Computed values

Task: estimate the GGA-PBEsol result for a single Al adatom at an A step (with a square microfacet) of Ru(0001).
Answer: distance to the nearest Ru atom (at the step's foot) 2.52 Å, Bader charge (at the step's foot) 1.21 e and magnitude of its Hirshfeld spin moment (at the step's foot) 0.00 μB